Simulation summary

At the r²SCAN level, K3NaIr8Zn4Ge8 in P4mm, no. 99 shows a bulk modulus B0 of 35 GPa.
According to r²SCAN, manganese germanide (Mn11Ge8) in Pnma, no. 62 has a bulk modulus B0 of 81 GPa.
At the r²SCAN level, CuIn2PS2 in I-4m2, no. 119 shows a bulk modulus B0 of 71 GPa.
According to r²SCAN, Mg2WMo5Se8 in P1 has a bulk modulus B0 of 59 GPa.